Calculations on neutral antisite Al on the Ga sublattice (site 4 of 4) in ordered Ga₀.₈Al₀.₂As₀.₈Sb₀.₂ (R3m, No. 160) (30-atom host supercell) with PBEsol0 yield a calculated max. energy gap near E_F of 1.136 eV and a calculated occupied-unoccupied gap of 1.136 eV.
Calculations on the (0001) surface of Mg4Zn3 (P63/m) (9.2 Å film) with HSE06 (remark: doubtful: it includes the strain energy of another functional's geometry) yield a surface energy per unit area of 0.65 J/m^2.